DFT results

cubic cuprous oxide (Pn$\bar{3}$m), defect pair of magnesium at the copper position and a copper monovacancy
functional: HSE06 hybrid DFT
remark: the host may rearrange around Mg_Cu(-1)
pairing energy (Fermi energy at the conduction band edge, energy released on pairing): 1.60 eV